With DFT-r2SCAN, we obtain for Ba1 Ce1 O8 P2 [C2/m, monoclinic] a net moment of 0.0 μB per atom.
With DFT-r2SCAN, we obtain for As3 Ga5 Te3 [Cm, monoclinic] a volume of 26 Å³ per atom.